DFT results

## InGaZnO4 (R3m) with Tl on 6.25% of the Zn sites (7.7×10²⁰ cm⁻³), crystal with Ga and Zn in separate layers, periodic array of neutral dopants, at the undoped r2SCAN lattice, no spin-orbit coupling
r2SCAN results
remark: the same calculation in HSE06 missed its lab check
free-carrier optical mass for light polarised along c (rigid-band host, equal electron concentration): 0.395 m_e
in-plane (⊥ c) electron optical mass for the rigid-band host at equal carrier concentration: 0.389 m_e

## MoTe2 (2H polytype, P63/mmc) containing 4.1×10²⁰ V atoms per cm³ on 3.12% of its Mo lattice sites, bulk layered crystal, periodic array of neutral dopants, at the undoped r2SCAN+rVV10 lattice, no spin-orbit coupling
r²SCAN on r²SCAN+rVV10 geometries results
remark: the same calculation in HSE06 missed its lab check
c-axis optical mass m*_opt (undoped host, rigid bands, same hole concentration): 2.65 m_e
optical mass for E ⊥ c in the rigid-band model of the undoped crystal at matched hole density: 1.06 m_e

## 2H-WSe2 (P63/mmc) with Br on 1.56% of the Se sites (5.0×10²⁰ cm⁻³), bulk layered crystal, periodic array of neutral dopants, at the undoped r2SCAN+rVV10 lattice, no spin-orbit coupling
r²SCAN on r²SCAN+rVV10 geometries results
remark: the same calculation in HSE06 missed its lab check
free-carrier optical mass for light polarised along c (rigid-band host, equal electron concentration): 0.527 m_e
in-plane (⊥ c) electron optical mass for the rigid-band host at equal carrier concentration: 0.583 m_e

## Si3Ge (P-4m2) with Be on 6.25% of the Ge sites (7.5×10²⁰ cm⁻³), ordered alloy, periodic array of neutral dopants, at the undoped r2SCAN lattice, no spin-orbit coupling
r2SCAN results
remark: the same calculation in HSE06 missed its lab check
c-axis optical mass m*_opt (undoped host, rigid bands, same hole concentration): 0.374 m_e
optical mass for E ⊥ c in the rigid-band model of the undoped crystal at matched hole density: 0.373 m_e